Calculated properties

With r2SCAN+rVV10, we obtain for C2H9GeNO [No. 62] an avg. Bader charge (N) of -0.61 e, an avg. Bader charge (H) of -0.09 e, an avg. Bader charge (Ge) of 1.66 e, an avg. Bader charge (C) of 0.34 e and an avg. Bader charge (O) of -0.87 e. Calculations on Ta3Se8Br6 [No. 2] with r2SCAN+rVV10 yield an avg. Bader charge (Ta) of 1.92 e, an avg. Bader charge (Se) of -0.35 e and an avg. Bader charge (Br) of -0.50 e. Calculations on Zr2Nb2Au [I4/mmm] with DFT-r2SCAN yield an avg. Bader charge (Zr) of 1.13 e, an avg. Bader charge (Nb) of -0.33 e and an avg. Bader charge (Au) of -1.61 e. Calculations on Ta3FeRu2 [No. 123] with DFT-r2SCAN yield an avg. Bader charge (Ta) of 1.04 e, an avg. Bader charge (Fe) of -0.65 e and an avg. Bader charge (Ru) of -1.24 e.